First-principles data

With HSE06 on r2SCAN geometries, we obtain for an O atom (bonded to 1 In and 2 Zn; to 1 In and 3 Zn without the defect; 3.65 Å from the defect) at interstitial H (charge +1; as a hydroxyl; nearest metals Zn at 2.7 Å, Zn at 2.7 Å, Zn at 2.7 Å, Zn at 3.5 Å and In at 3.8 Å) in low-density a-InGaZnO4 (ρ = 5.24 g/cm³) (remark: such values missed their lab check; a learned potential made the glass) a ¹⁷O quadrupolar coupling constant C_Q of 4.28 MHz.